First-principles data

r²SCAN+rVV10 gives Bi1 Sb2 Se1 Y4 in P2/m, monoclinic a DOS at EF with SOC of 0.25 per eV per atom. r²SCAN gives Ge1 Ir1 Zr2 in P2₁/m, monoclinic a DOS at EF with SOC of 0.75 per eV per atom. r²SCAN predicts that Al1 Au6 Ti5 in Immm, orthorhombic has a DOS at EF with SOC of 0.59 per eV per atom. r²SCAN predicts that Hf1 Si1 Zn2 in P4/mmm, tetragonal has a DOS at EF with SOC of 0.28 per eV per atom and a cohesive energy with SOC of 3.72 eV atom⁻¹. r²SCAN predicts that Co1 Pt1 Zn6 in Fmmm, orthorhombic has a DOS at EF with SOC of 0.27 per eV per atom and a cohesive energy with SOC of 2.48 eV atom⁻¹. r²SCAN+rVV10 gives I6 In1 Na1 Rb1 in P1, triclinic a DOS at EF with SOC of 0.06 per eV per atom. r²SCAN predicts that Ir1 Mn1 Si2 Sr1 in I4̄m2, tetragonal has a DOS at EF with SOC of 0.37 per eV per atom. r²SCAN predicts that Cr3 Cu3 Te8 in R3̄m, rhombohedral has a DOS at EF with SOC of 0.42 per eV per atom. r²SCAN predicts that Au1 Mn1 Pd1 in Cm, monoclinic has a DOS at EF with SOC of 0.31 per eV per atom. r²SCAN predicts that Ge13 Os4 Sm3 in Pm3̄n, cubic has a DOS at EF with SOC of 0.43 per eV per atom. r²SCAN predicts that Ga2 Pt1 Zr1 in Cmcm, orthorhombic has a DOS at EF with SOC of 0.32 per eV per atom. r²SCAN predicts that As1 Bi2 Hf4 P1 in P3̄m1, trigonal has a DOS at EF with SOC of 0.24 per eV per atom. r²SCAN predicts that Eu1 Pb2 Pd1 in Cmcm, orthorhombic has a DOS at EF with SOC of 0.58 per eV per atom. r²SCAN predicts that Hf3P in P42/n has a DOS at EF with SOC of 0.55 per eV per atom and a cohesive energy with SOC of 6.22 eV atom⁻¹. r²SCAN gives Nb1 Ru1 Ta1 V1 in F4̄3m, cubic a DOS at EF with SOC of 0.51 per eV per atom and a cohesive energy with SOC of 6.43 eV atom⁻¹. r²SCAN predicts that Hf5Fe4Pd in P4/mmm has a DOS at EF with SOC of 0.44 per eV per atom.